Calculated properties

PBEsol predicts that BiZnSbO (P4/nmm) has a density of states within about 0.2 eV of the Fermi energy of 0.207 states/eV per atom.